Computed values

- ReMo₂TaS₈ in Pmm2, +2% biaxial strain in the (010) plane: PBE+D3(BJ) harmonic average of the effective mass of holes over crystal directions 0.654 m_e, E$_{strain}$ 11.30 meV atom⁻¹, average in-plane stress (σ$_{xx}$ + σ$_{yy}$)/2 (tensile > 0) 5.196 GPa
- CuPt-ordered InP$_{0.5}$As$_{0.5}$, (0001) in-plane biaxial strain of +2%: PET-OMat-S (machine-learned potential) volume per atom 29 Å³ per atom
- CdF$_{2}$ (cadmium(II) fluoride) in P4$_{2}$/mnm, no. 136: DFT (r2SCAN) harmonic average of the effective mass of holes over crystal directions 2.401 m_e
- Co2RhNiP2 in P-62m: DFT (r2SCAN) maximum spin magnetic moment on a single atom 0.921 μ_B
- A15 vanadium-gallium, +3.38% shear deformation between [110] and [001]: DFT (LDA) N(E) within ~0.2 eV of E$_{F}$ 1.762 states/eV per atom
- ordered ZnS$_{0.5}$Te$_{0.5}$ in P3m1, no. 156, (11-20) in-plane biaxial strain of -2.25%: PBE+D3(BJ) calculated E$_{g}$ 0.3 eV; vs measured: unstrained ZnS0.5Te0.5 (alloy): band gap 2.36 eV
- MgSnO2 in P3m1: DFT-PBEsol mass per unit volume 4.975 g/cm³, average distance from each atom to its closest neighbor 2.089 Å, length of lattice vector a 3.268 Å, c-axis lattice parameter 18.94 Å, average of the 4 shortest interatomic distances from the Sn site 2.310 Å
- Co$_{5}$Cu$_{3}$ in Fmm2, no. 42: DFT-PBEsol net spin moment 1.0 μB/atom
- MoCrSb$_{4}$ in P2, no. 3, (010) in-plane biaxial strain of -1%: PET-OMat-S (machine-learned potential) E$_{strain}$ 2.228 meV atom⁻¹, average in-plane stress (σ$_{xx}$ + σ$_{yy}$)/2 (tensile > 0) -1.658 GPa
- TiO2 in Pnma: GFN1-xTB (tight binding) (remark: doubtful: it relaxed to a cell whose proportions differ from the given one's by over 8%) relative energy (rutile phase = 0) 126.3 meV atom⁻¹
- Co3Ni2Si10 in I4/mmm: AM05 (remark: doubtful: it includes the strain energy of another functional's geometry) formation energy from the elements -0.6 eV/atom
- LiCoO2 in P63mc: GW (G0W0@PBE) (remark: doubtful: differences from other cells or methods may come from unequal k-meshes, smearings or other settings) calculated minimum vertical band gap 1.988 eV
- Co2Ni in P4/nmm: DFT-PBEsol net spin moment 1.3 μB/atom
- Cu$_{6}$SeTe$_{5}$ in P3m1, no. 156, at a pressure of 1.5 GPa: DFT (r2SCAN) volume per atom 23 Å³ per atom
- ordered Ge$_{0.25}$Si$_{0.75}$ in P-4m2, no. 115, (100) in-plane biaxial strain of -3%: MACE-MPA-0 (machine-learned potential) E$_{strain}$ 21.15 meV atom⁻¹, average in-plane stress (σ$_{xx}$ + σ$_{yy}$)/2 (tensile > 0) -5.480 GPa
- NiAs-type SnCu, at a pressure of 6 GPa: DFT-PBEsol N(E) within ~0.2 eV of E$_{F}$ 0.310 states/eV per atom, average band velocity magnitude at E$_{F}$ 11.70 10⁵ m/s, direction-averaged ω$_{p}$ 8.379 eV, ω$_{p}$ (basal plane) 8.737 eV, bare c-axis plasma frequency ω$_{p}$,c 7.614 eV, direction-averaged ρλ 8.825 10⁻¹⁶ Ω m²
- LiMg$_{14}$Ti in Amm2, no. 38: revPBE N(E) within ~0.4 eV of E$_{F}$ 0.542 states/eV per atom, spin polarization P close to the Fermi level 6.90 %, maximum spin magnetic moment on a single atom 1.111 μ_B
- TiGeO$_{4}$ in Cmmm, no. 65, with the lattice vectors of SnGeO$_{4}$: DFT-PBE (remark: without LO-TO splitting) maximum zone-center phonon frequency (no LO-TO splitting) 680 cm-1
- Mn$_{3}$Co$_{3}$Ga$_{2}$ in R-3m, no. 166, (0001) in-plane biaxial strain of -1.2%: DFT-PBE (remark: doubtful) N(E) within ~0.2 eV of E$_{F}$ 0.655 states/eV per atom, spin polarization P close to the Fermi level 11.12 %, maximum spin magnetic moment on a single atom 3.089 μ_B, E$_{strain}$ 4.068 meV atom⁻¹, average in-plane stress (σ$_{xx}$ + σ$_{yy}$)/2 (tensile > 0) -4.405 GPa
- CdZnP$_{2}$S$_{6}$ in C2, no. 5, (001) in-plane biaxial strain of -1%: HSE06@PBE calculated minimum vertical band gap 3.574 eV
- MnCoPt$_{3}$Ni$_{3}$ in P-4m2, no. 115, -2.25% biaxial strain in (001), no Poisson relaxation: WC net spin moment 0.0 μB/atom
- Mg$_{4}$TiSnO$_{8}$ in F-43m, no. 216: rigid-ion Morse (force field) (remark: without LO-TO splitting) maximum zone-center phonon frequency (no LO-TO splitting) 848 cm-1
- Bi$_{2}$Te$_{3}$ (bismuth(III) telluride), nanosheet: hybrid DFT (HSE06) valence band maximum below the vacuum level 5.8 eV
- La$_{2}$FeAlO$_{6}$ in P4/mmm, no. 123: PET-OMat-S (machine-learned potential) lowest zone-center optical phonon frequency (negative if imaginary) 73.52 cm-1
- TaW$_{2}$ in Fmmm, no. 69, (001) in-plane biaxial strain of -0.75%: SevenNet-0 (machine-learned potential) (remark: without LO-TO splitting) maximum zone-center phonon frequency (no LO-TO splitting) 159 cm-1
- PbAl$_{2}$ZrO$_{6}$ in Imm2, no. 44, (010) in-plane biaxial strain of -4.5%: PW91 calculated minimum vertical band gap 3.180 eV
- MnVCS in P3m1, +2.4% biaxial strain in the (0001) plane: DFT-PBE net spin moment 0.5 μB/atom
- AlWMo$_{2}$ in P2/m, no. 10, (100) in-plane biaxial strain of -1.6%: PET-OMat-S (machine-learned potential) volume per atom 15 Å³ per atom
- B1 hafnium monocarbide, (001) in-plane biaxial strain of -1.6%: DFT-PBE lowest zone-center optical phonon frequency (negative if imaginary) 401.0 cm-1
- rutile-type ZrO2 in P42/mnm: DFT (r2SCAN) calculated E$_{g}$ 4.2 eV; vs measured: ZrO2 (phase not stated): band gap 5.7 eV (approximate)
- Hf$_{3}$NbO$_{8}$ in Pmm2, no. 25, -2.25% axial strain along [001] at fixed cross-section: DFT-PBE (remark: doubtful) N(E) within ~0.4 eV of E$_{F}$ 0.308 states/eV per atom
- VPtTe4 in P2/m, -3% biaxial strain in the (001) plane: PBE+D3(BJ) net spin moment 0.3 μB/atom